{"formula": "RbK6Mo3O13", "sg": "P-1, No. 2", "xc": "r²SCAN+U", "ρ_calc [g/cc]": 3.06, "signed distance to the hull of all other phases (positive above) [meV atom⁻¹]": 47}
{"formula": "3R-NbS2", "sg": "R3m, No. 160", "xc": "r²SCAN+rVV10", "ρ_calc [g/cc]": 4.40, "signed distance to the hull of all other phases (positive above) [meV atom⁻¹]": 0, "experiment": "density = 4.4 g/cm³ (rhombohedral, 298 K)"}
{"formula": "CsSrTaO4", "sg": "Pnma", "xc": "DFT-r2SCAN", "ρ_calc [g/cc]": 5.30, "signed distance to the hull of all other phases (positive above) [meV atom⁻¹]": 71, "atomization energy per atom [eV per atom]": 6.02}
{"formula": "Bi12SnO20", "sg": "I23", "xc": "DFT-r2SCAN", "ρ_calc [g/cc]": 9.06, "signed distance to the hull of all other phases (positive above) [meV atom⁻¹]": 16, "atomization energy per atom [eV per atom]": 3.98}
{"formula": "Cs2Zr6TiTa2C6Bi4", "sg": "R-3, No. 148", "xc": "DFT-r2SCAN", "ρ_calc [g/cc]": 7.69, "signed distance to the hull of all other phases (positive above) [meV atom⁻¹]": 76, "atomization energy per atom [eV per atom]": 6.03, "total density of states (TDOS) at EF [per eV per atom]": 0.30}
{"formula": "Hf18Si19", "sg": "Pmmn", "xc": "DFT-r2SCAN", "ρ_calc [g/cc]": 10.00, "signed distance to the hull of all other phases (positive above) [meV atom⁻¹]": 4, "atomization energy per atom [eV per atom]": 6.32, "total density of states (TDOS) at EF [per eV per atom]": 0.23}
{"formula": "Bi7Mg5Te16", "sg": "R3m, No. 160", "xc": "r²SCAN+rVV10", "ρ_calc [g/cc]": 6.77, "signed distance to the hull of all other phases (positive above) [meV atom⁻¹]": 36, "atomization energy per atom [eV per atom]": 2.89, "total density of states (TDOS) at EF [per eV per atom]": 0.31}
{"formula": "RaO", "sg": "Fm-3m, No. 225", "xc": "DFT-r2SCAN", "ρ_calc [g/cc]": 8.54, "signed distance to the hull of all other phases (positive above) [meV atom⁻¹]": -548, "atomization energy per atom [eV per atom]": 4.68}